Computed values

Ba8O22V7 (C2/m, no. 12); r²SCAN+U; high-frequency edge of the phonon DOS: 917 1/cm; average phonon frequency: 315 1/cm; Debye temperature ΘD based on the mean phonon frequency ⟨ω⟩: 604 K; largest frequency gap in the phonon band structure: 28 1/cm; zero-point energy (ZPE): 58.5 meV/atom; specific heat at constant volume at 298 K: 0.409 kJ/(kg K)